First-principles data

Cl1 Li1 S1 Zn1 [R3m]; HSE06; calculated E_gap: 3.98 eV
bismuth sulfide [R-3m]; HSE06+D3; calculated E_gap: 1.11 eV [observed: Bi2S3 (Pnma): band gap = 1.3 eV (direct)]
ScGaTi2Sn2Nb2O16 [P2]; r2SCAN; calculated E_gap: 2.71 eV
Sc3B3N [P-3m1]; PBEsol; calculated E_gap: 0.00 eV
N3 Ti1 [P4/nmm]; r2SCAN; calculated E_gap: 0.00 eV
Mn2 O6 Ti1 [C2/m]; r2SCAN; calculated E_gap: 1.54 eV
LiAgSn2Si3As6 [I222]; HSE06; calculated E_gap: 0.81 eV
Ge1 Si3 [I-42d]; DD-r2SCANH with spin-orbit coupling; calculated E_gap: 1.05 eV
Bi3 La1 Sr3 [R3c]; HSE06; calculated E_gap: 0.69 eV
Be2 C1 N4 Si3 [C2]; HSE06; calculated E_gap: 3.77 eV
Cu9Sc5Se12 [Cm]; HSE06; calculated E_gap: 0.84 eV
C1 I6 La3 [P-1]; HSE06; calculated E_gap: 1.11 eV
Au1 P3 Si2 [Imm2]; HSEsol; calculated E_gap: 0.00 eV
In4Sn(PF6)4Cl2 [C2]; r2SCAN+rVV10; calculated E_gap: 4.31 eV
Ca8Pd [Fm-3m]; PBEsol; calculated E_gap: 0.00 eV
B6 Ba1 O10 [P2_1]; r2SCAN; calculated E_gap: 7.35 eV
K1 Nb1 S2 [P6_3/mmc]; r2SCAN+rVV10; calculated E_gap: 0.88 eV
Ag3 Cu3 Te8 V2 [R3m]; r2SCAN; calculated E_gap: 0.64 eV
Bi1 Ca1 Mg4 Sb3 Sr1 [P2_1/m]; HSE06; calculated E_gap: 1.06 eV
Al2 Nb1 O12 Ta1 Ti2 [Pma2]; r2SCAN; calculated E_gap: 2.59 eV
silicon diselenide [Ibam]; HSE06+D3; calculated E_gap: 2.45 eV [observed: SiSe2 (phase not stated): band gap = 2.4 eV]
bixbyite indium oxide [Ia-3]; r2SCANh; calculated E_gap: 2.49 eV [observed: band gap = 2.9 eV (cubic bixbyite, indirect)]
Ga2 Ge1 Mg1 Sb4 [I-42m]; HSE06; calculated E_gap: 0.76 eV
ZnSi2As2Te2 [P-421m]; HSE06; calculated E_gap: 1.00 eV